Simulation summary

F at the N site near the SiO$_{2}$-on-GaN polar-face interfaces, distance from interface 1 3.2 Å, within GaN, (0001) Ga-face in contact with SiO$_{2}$ | HISS (remark: one site in one model; the same calculation in HSE06 missed its lab check) | Fermi level position above the GaN VBM where the stable charge state changes between +2 and 0: 2.97 eV
vitreous HfAl$_{2}$O$_{5}$, one triplet O2 molecule, at one cell's bottleneck, in a ring of 6 Al, 1 Hf and 7 O atoms, centred 1.85 Å from the nearest atom of the undisturbed glass, closest contact O to O 2.13 Å | r2SCAN+rVV10 (remark: not checked against measurements; a learned potential made the glass; bonds of the glass change; the search can miss sites where the gas takes an electron or reacts; for the intact gas, which may also react with the glass; the gas is partly an ion, which semilocal DFT favours; some of the gas's spin passes to the glass; one of the path's saddles is unconfirmed, so the barrier may be too low; a lower path may be missing) | E$_{a}$ for permeation (highest transition state on the easiest route through the glass vs. the free gas): 4.64 eV | E$_{TS}$ − E$_{min}$ for diffusion (TS: highest point of the easiest path through the glass, min: lowest-energy site): 3.12 eV | zero-point energy (ZPE) correction to the energy barrier for permeation: 0.05 eV
reaction AlH3(N(CH3)3)* → AlH2(N(CH3)3)* + H* on Al-terminated Al3Ti(110) precovered with 17.9 Ti per nm², 1.4 nm² of surface per periodic cell | harmonic transition-state theory on optB88-vdW//rev-vdW-DF2 (remark: the same calculation in rev-vdW-DF2 missed its lab check on clean surfaces' barriers; the program warned about an electronic state; an adsorbed state may be short-lived; it may split as it lands; the surface itself rearranges; may be too fast, as any rise to the separated fragments isn't counted) | log10 k$_{fwd}$ (s⁻¹) at 200 °C: 13.0 | log10 k$_{fwd}$ (s⁻¹) at 300 °C: 13.1 | log10 k$_{fwd}$ (s⁻¹) at 400 °C: 13.1
Si2H6 adsorbed on Mo(321) precovered with 6.3 Br per nm², 1.11 nm² cell | rev-vdW-DF2 (remark: this method missed its lab check on clean surfaces; an adsorbed state may be short-lived; it may split as it lands) | E$_{ad}$ (negative = bound): -1.18 eV | adsorption energy difference from the bare surface (positive if weaker): 1.58 eV
sublimation 1/2 Al2(CH2SiMe3)4(dmae)2(s) → AlC12H32NOSi2(g) (CH2SiMe3 has SMILES C[Si](C)(C)[CH2-]), molecular solid, C2/c, 2 f.u. per primitive cell, assumed isostructural with the indium analogue | r2SCAN-D4//rev-vdW-DF2 (remark: the same calculation in rev-vdW-DF2 missed its lab check on differences between like compounds) | electronic sublimation energy (no vibrational corrections): 139.2 kJ/mol | molar enthalpy of sublimation at T = 298 K, taken as the electronic sublimation energy minus 2RT: 134.2 kJ/mol
interstitial H atom near the interface of a GeO$_{2}$ layer on Ge(110), d = 0.9 Å from interface 2 into a-GeO$_{2}$, bonding: 1 O (q = +1), 1 O (q = -1) | HISS (remark: one site in one model; includes a wider rearrangement of the stack; the H stays a proton, with its electrons on the stack's own atoms; the same calculation in HSE06 missed its lab check) | energy of the +1/-1 charge transition level above the valence-band maximum of germanium: 0.74 eV
beta-silicon nitride, Nb substituting for Si, charge -1, spin 1, about Cs symmetry, nucleus: Si with 4 N at 1.66 to 1.76 Å, 3.03 Å from the atom with the most spin, mean of 2 alike | HSE (remark: the isotropic part lacks core polarization) | smallest-magnitude principal value of the ²⁹Si hyperfine tensor: -13.4 MHz | middle principal silicon-29 HFC value by magnitude: -15.0 MHz | ²⁹Si A-tensor eigenvalue of greatest magnitude: -16.8 MHz
baddeleyite (zirconium dioxide), C substituting for O neighboring Nb substituting for Zr, charge +3, on the O site with 3 Zr at 2.05 to 2.16 Å, atom: Nb with 6 O at 1.96 to 2.29 Å and 1 C at 2.03 Å, part of the defect | HSE06 ΔSCF on r2SCAN geometries (remark: such values missed their lab check, which had only other elements) | Nb 3d XPS chemical shift vs. Nb on the Zr site (q = +1): -0.70 eV